Simulation summary

Compound	Space group	Functional	net spin moment [μ_B/atom]	experiment
AlMnAgTe3	P1	MS-PBEl	0.00	-
GaCo2Nb	I4/mmm	r2SCAN+rVV10	0.50	GaCo2Nb (L2_1, Fm-3m): saturation moment per atom = 0.347 μB